Formula  Symmetry  Case  Method  Result
tetragonal Ge2Ru2Sm  I4/mmm, #139  -  v2-sregTM  DOS within ~0.2 eV of E_F 1.228 states/eV per atom; electron spin polarization in an energy window around E_F 51.05 %; maximum site-projected spin moment 5.266 Bohr magnetons
Sc2Pd2Sn  P4/mbm  (100) surface, 7.5 Å film  rev-vdW-DF2  DOS within ~0.2 eV of E_F 0.618 states/eV per atom
tetragonal CuNbRu2Ta2(110) surface  P4mm, #99  4.3 Å slab  r2SCAN+SOC  DOS within ~0.2 eV of E_F 0.951 states/eV per atom
Ca2CuPd2  -  (100)-cut slab, around 7 Å in thickness, indices relative to the ordered structure's axes  mBEEF  DOS within ~0.2 eV of E_F 0.382 states/eV per atom